First-principles data

Formula & Symmetry & Method & Remark & Result \\
\hline
monoclinic ordered BaHg2Si1.5Ge0.5O7 & Pm & LDA & doubtful: it includes the strain energy of another functional's geometry & E_form -2.16 eV/atom \\
tetragonal Ca2Cd4Zn3Ga & P-4m2 & PBEsol & doubtful & N(E) within ~0.2 eV of EF 0.418 states/eV per atom \\